Calculations on WN in P63mc (+4.5% shear strain between [0001] and [1-100]) with PBEsol yield a calculated E_g of 0.0 eV.
Calculations on rhombohedral ScIn2AlO6 in R3 with SevenNet-l3i5 (machine-learned potential) yield a lowest q = 0 optical phonon frequency ν_opt (minus sign if imaginary) of 152.8 cm⁻¹.
Calculations on monoclinic CoPtNi2 in P2/m with MACE-MPA-0 (machine-learned potential) yield a formation energy per atom of 0.0 eV/atom.
With PBE, we obtain for monoclinic Pb4S2SeTe in Pm (+2.25% biaxial strain in the (100) plane) (remark: doubtful: the gap is so narrow that the bands may be inverted) a hole eff. mass (directional harmonic avg.) of 0.388 m_e.
Calculations on tetragonal NbCo2Al in P4/mmm with MACE-MPA-0 (machine-learned potential) yield a bulk modulus K of 202 GPa.
With PBE+D3, we obtain for AgGaO2 in P3m1 an avg. Fermi velocity v_F of 1.342 10⁵ m/s.
Calculations on trigonal Cd3SiS in P3m1 with LDA (remark: doubtful: it includes the strain energy of another functional's geometry) yield a formation energy per atom of 0.1 eV/atom.
With optB86b-vdW, we obtain for a sheet of WMoTe4 (+2% biaxial strain in its plane) a calculated lowest direct bandgap of 0.959 eV.
Calculations on cubic LiCaAgAl in F-43m (at 2.5 GPa) with PET-OMAD-S (machine-learned potential) (remark: without LO-TO splitting) yield a top zone-centre optical mode of 330 cm⁻¹.
With r²SCAN, we obtain for monoclinic Ag10Cu2Sn3Sb in Pm a formation energy per atom of 0.1 eV/atom.
Calculations on monoclinic HfTi2VO8 in P2 with PET-OMat-S (machine-learned potential) (remark: without LO-TO splitting) yield a top zone-centre optical mode of 796 cm⁻¹.
Calculations on ZrS2 in P21/c with PBEsol yield an electron effective mass of 0.55 m_e.
With PBEsol, we obtain for TaSiCSn in Pmm2 (at 10 GPa) a DOS within ~0.2 eV of E_F of 0.491 states/eV per atom and an avg. Fermi velocity v_F of 4.332 10⁵ m/s.
With SevenNet-l3i5 (machine-learned potential), we obtain for beta-Si3N4 in P63/m (-0.8% uniaxial strain along [0001]) a strain energy per atom of 0.992 meV/atom and an axial stress under uniaxial loading (tensile positive) of -3.763 GPa.
With PET-OMat-S (machine-learned potential), we obtain for orthorhombic Al3AsSb2 in Imm2 (+2.4% biaxial strain in the (001) plane, other dimensions held) (remark: without LO-TO splitting) a top zone-centre optical mode of 312 cm⁻¹.
With r²SCAN, we obtain for trigonal Nb5WC3B3 in P3m1 (at 7.5 GPa) a DOS within ~0.4 eV of E_F of 0.407 states/eV per atom.